{"compound": "amorphous HfO2 with 6.7 OH per nm²", "system": "reaction O-H* + InCp → O-In* + CpH (InCp = (cyclopentadienyl)indium), 1.19 nm² cell", "method": "r2SCAN+rVV10", "remark": "one patch of a glass that a learned potential made", "d(In–O) of the new bond in the product [Å]": 2.24}